Simulation summary

Ca2MgPt4Al3 (P-4m2)
functional: r2SCAN meta-GGA
cell parameter a: 4.174 Å
c lattice constant: 10.82 Å